DFT results

| compound | case | method | remark | quadrupole coupling constant C_Q of ¹¹⁵In [MHz] |
|---|---|---|---|---|
| a-InGaZnO4 (cooling rate 3 K/ps) | In atom (bonded to 5 O and 1 H; to 6 O without the defect; 2.37 Å from the defect) at interstitial H (charge -1; as H on metal; nearest metals Zn at 1.8 Å, In at 2.0 Å, In at 2.4 Å, Ga at 2.7 Å and Ga at 2.7 Å) | HSE06 on r2SCAN geometries | such values missed their lab check, which had only other elements; a learned potential made the glass; usually not the lowest form at this charge | 253 |